Computed values

- AuRh₃ (P6̄m2): r²SCAN N(E) within ~0.2 eV of E_F 1.634 states/eV per atom, average Fermi velocity 2.967 10⁵ m/s, orientationally averaged unscreened plasma frequency 5.954 eV, Drude ħω_p (ab-plane component) 6.273 eV, intraband plasma energy for polarisation parallel to the c axis 5.258 eV, ⟨ρλ⟩ (orientational average) 5.414 10⁻¹⁶ Ω m²
- RuIr (P4/nmm), in the unit cell of RuNi: MGGAC N(E) within ~0.2 eV of E_F 0.733 states/eV per atom, average Fermi velocity 7.616 10⁵ m/s
- L12 Pt₃In: HSE (remark: without LO-TO splitting) highest Γ-point phonon frequency 185 cm⁻¹
- ZrPtNiZn (I4̄m2): r²SCAN N(E) within ~0.2 eV of E_F 0.596 states/eV per atom, average Fermi velocity 4.802 10⁵ m/s
- LuBiO₃ (R3̄): PBE0 calculated direct gap E_g,dir 4.378 eV
- Fr₂AsOClF₄ (I4mm): r²SCAN ΔH_f -2.27 eV per atom
- Y₄PAsBiSb (P2/m): MACE-MPA-0 (machine-learned potential) arithmetic mean of the Voigt and Reuss shear moduli 39.44 GPa, E_Hill 98.60 GPa, Poisson's ratio (Hill) 0.250, longitudinal sound speed in the polycrystalline material 4.413 km s⁻¹, aggregate shear-wave velocity V_S 2.548 km s⁻¹, Debye temperature Θ_D from the average sound velocity 280.5 K
- BaZnS2O8 (R-3): DD-r²SCANH calculated band gap 9.63 eV